Computed values

| Compound | Symmetry | Method | Remark | ΔH_mix relative to SrPtAl2Si (I4mm) and SrPtGa2Si (I4mm) [meV atom⁻¹] |
|---|---|---|---|---|
| GaAlPtSrSi | C2 | DFT (LDA) | doubtful: it includes the strain energy of another functional's geometry | 5.205 |